Computed values

- Cu3Pt (Pm-3m), (111) cleavage, ordered fcc (L1₂): DFT-r2SCAN (remark: this method missed its lab check; leaves out plastic flow and lattice trapping) minimum Griffith mode-I fracture toughness over crack-front directions 0.78 MPa m^0.5, mode I critical stress intensity factor from the Griffith criterion, maximized over crack-front directions 0.80 MPa m^0.5